First-principles data

With HSE06, we obtain for CsScH2P2O8 (space group P2_1/c) (+3% axial strain in the [100] direction) a calculated direct band gap of 6.996 eV and a hole conductivity effective mass (directional harmonic mean) of 4.159 mₑ.
Calculations on ilmenite-type ZnTiO3 (space group R-3) (-1% uniaxial strain along [0001]) with PBEsol (remark: doubtful) yield a conduction-band effective mass of 3.19 mₑ.